* tetragonal CsNaMgSe₂ (I4̄m2): HSE12 computed smallest direct gap 3.520 eV, median energy of the optical transitions 7.050 eV
* monoclinic BaSrLu₂Se₆ (Cm), constrained to the BaSrSc₂Se₆ lattice: hybrid DFT (HSE06) computed smallest direct gap 2.910 eV
* tetragonal LiZn₂GaO₄ (I4̄2m): DD-PBE0 computed smallest direct gap 4.244 eV
* tetragonal ordered Sc₀.₅Al₀.₅N (P4/nmm), under an applied pressure of 3 GPa: WC computed smallest direct gap 0.164 eV
* monoclinic Na₂MoO₂Se₂ (C2/c), constrained to the Na₂MoO₂S₂ lattice: HISS (remark: doubtful: it relaxed to a cell whose proportions differ from the given one's by over 8%) computed smallest direct gap 2.640 eV
* trigonal Cd₂HgZn₃S₆ (P3m1), (101̄0) plane strained biaxially by +2%, remaining dimensions unchanged: HSEsol+SOC computed smallest direct gap 1.569 eV
* hexagonal LaCuO₂ (P6₃/mmc): TPSSh computed smallest direct gap 3.471 eV
* rhombohedral zinc metatitanate (R3c), constrained to the ZnSnO₃ lattice: r2SCANh computed smallest direct gap 4.378 eV; vs lab value: unstrained ZnTiO3 (R-3): band gap 3.1 eV
* GaNbO4 (Pnc2): TASK computed smallest direct gap 4.165 eV
* trigonal SrPbTeO₆ (P312): B3LYP computed smallest direct gap 3.707 eV
* tetragonal LiYS₂ (I4̄2d): HISS computed smallest direct gap 4.596 eV
* monoclinic ordered In₂S₂.₅Te₀.₅ (C2/m): hybrid DFT (HSE06) computed smallest direct gap 0.217 eV
* β-zirconium molybdate, +1% uniaxial deformation along [100]: HISS computed smallest direct gap 5.136 eV
* orthorhombic SrZn₂O₃ (Immm): DFT (LDA) computed smallest direct gap 1.919 eV
* Ba2PbSnSe3S (Pm), +2% uniaxial strain along [001]: hybrid DFT (HSE06) computed smallest direct gap 1.802 eV
* orthorhombic PbZn₂Te₃ (Imm2): hybrid DFT (HSE06) computed smallest direct gap 2.256 eV